Calculations on the hafnium tin sulfide Hf₂SnS₆ (space group No. 164) with r2SCAN+rVV10 (remark: without LO-TO splitting) yield a highest optical phonon frequency at Γ of 363 1/cm.

Calculations on B19 WIr (space group Pmma) (-0.75% biaxial strain in the (010) plane) with r²SCAN (remark: without LO-TO splitting) yield a highest optical phonon frequency at Γ of 193 1/cm.

With PET-MAD-S 1.6 (machine-learned potential), we obtain for Ca3STe2 (space group I4/mmm) (remark: without LO-TO splitting) a highest optical phonon frequency at Γ of 257 1/cm.

With r2SCAN+rVV10, we obtain for Ge₃S₅Se (space group No. 8) (remark: without LO-TO splitting) a highest optical phonon frequency at Γ of 387 1/cm.